DFT results

We ran DFT (r2SCAN) on tetragonal GdFe2GeP (I4mm, #107) and found that its electrons per atom (filled shells, Gd 5d) is 2.3, its band centre from the Fermi level (filled shells, Gd 5d) is -3.18 eV, its electrons per atom (filled shells, Gd 4f) is 7.1, its band centre from the Fermi level (filled shells, Gd 4f) is -5.34 eV, its electrons per atom (filled shells, Fe 3d) is 6.8 and its band centre from the Fermi level (filled shells, Fe 3d) is -2.58 eV.
When rhombohedral Y3BiRu4O14 (R-3m, #166) is calculated with DFT (r2SCAN), the electrons per atom (filled shells, Ru 4d) is 5.9, the band centre from the valence band top (filled shells, Ru 4d) is -3.58 eV, the electrons per atom (filled shells, O 2p) is 4.9 and the band centre from the valence band top (filled shells, O 2p) is -4.39 eV.
We ran DFT (r2SCAN) on tetragonal MnNiIr2 (I4/mmm, #139) and found that its electrons per atom (filled shells, Mn 3d) is 5.6, its band centre from the Fermi level (filled shells, Mn 3d) is -2.91 eV, its electrons per atom (filled shells, Ni 3d) is 8.7, its band centre from the Fermi level (filled shells, Ni 3d) is -2.18 eV, its electrons per atom (filled shells, Ir 5d) is 8.0 and its band centre from the Fermi level (filled shells, Ir 5d) is -3.39 eV.
When trigonal CsYVBr6 (P312, #149) is calculated with r2SCAN+U+rVV10, the electrons per atom (filled shells, Cs 5p) is 6.0, the band centre from the valence band top (filled shells, Cs 5p) is -8.01 eV, the electrons per atom (filled shells, Y 4d) is 1.7, the electrons per atom (filled shells, V 3d) is 3.6, the band centre from the valence band top (filled shells, V 3d) is -0.73 eV and the electrons per atom (filled shells, Br 4p) is 5.5.
We ran DFT (r2SCAN) on orthorhombic TiTaW14 (Cmmm, #65) and found that its electrons per atom (filled shells, Ti 3d) is 2.9, its band centre from the Fermi level (filled shells, Ti 3d) is -1.76 eV, its electrons per atom (filled shells, Ta 5d) is 4.0, its band centre from the Fermi level (filled shells, Ta 5d) is -2.56 eV, its electrons per atom (filled shells, W 5d) is 4.9 and its band centre from the Fermi level (filled shells, W 5d) is -2.89 eV.
When orthorhombic RhPt2 (Cmcm, #63) is calculated with DFT (r2SCAN), the electrons per atom (filled shells, Rh 4d) is 8.2, the band centre from the Fermi level (filled shells, Rh 4d) is -2.77 eV, the electrons per atom (filled shells, Pt 5d) is 8.9 and the band centre from the Fermi level (filled shells, Pt 5d) is -3.60 eV.
When tetragonal TiGaAl2 (P4/mmm, #123) is calculated with DFT (r2SCAN), the electrons per atom (filled shells, Ti 3d) is 3.2, the band centre from the Fermi level (filled shells, Ti 3d) is -2.20 eV, the electrons per atom (filled shells, Ga 4s) is 1.0, the band centre from the Fermi level (filled shells, Ga 4s) is -7.51 eV, the electrons per atom (filled shells, Ga 4p) is 2.3 and the band centre from the Fermi level (filled shells, Ga 4p) is -4.35 eV.
We ran DFT (r2SCAN) on tetragonal Ca4GeSb (P4/mmm, #123) and found that its electrons per atom (filled shells, Ge 4s) is 1.7, its band centre from the Fermi level (filled shells, Ge 4s) is -8.29 eV, its electrons per atom (filled shells, Ge 4p) is 4.5, its band centre from the Fermi level (filled shells, Ge 4p) is -1.91 eV, its electrons per atom (filled shells, Sb 5s) is 1.8 and its band centre from the Fermi level (filled shells, Sb 5s) is -9.90 eV.